Calculated properties

Formula; System; Method; Remark; Result
α-cristobalite SiO2(101) with 4.9 single Si-OH groups per nm²; "reaction O-Sn(NMe2)3* → O-Sn(NMe2)(NMeCH2)* + HNMe2 (hydrogen transfer between ligands; following O-H* + Sn(NMe2)4 → O-Sn(NMe2)3* + HNMe2; the grafted Sn is bonded to one O of the surface), slab model with a 1.63 nm² lateral cell"; ωB97M-V//r²SCAN+rVV10 with a CCSD(T) cluster correction; "not checked against measurements; a lower path may exist; other bonds change too"; reverse barrier (from the adsorbed products) 2.32 eV
gaseous MoF4; -; ωB97M-V//PBE0-D3(BJ); -; ground-state spin multiplicity 3
SiHMe3 adsorbed on hydroxylated monoclinic ZrO2(-111), with 4.5 bridging OH per nm²; coverage 0.75 per nm², intact; r²SCAN+rVV10; -; shortest bond from adsorbate H to surface Zr 2.26 Å
isolated neutral Ag–Hg diatomic system; vs. Ecm, classical scattering on the repulsive part of V(r), lowest state found; scalar-relativistic CCSD(T); not checked against measurements; momentum-transfer cross section (at 100 eV) 5.79 Å²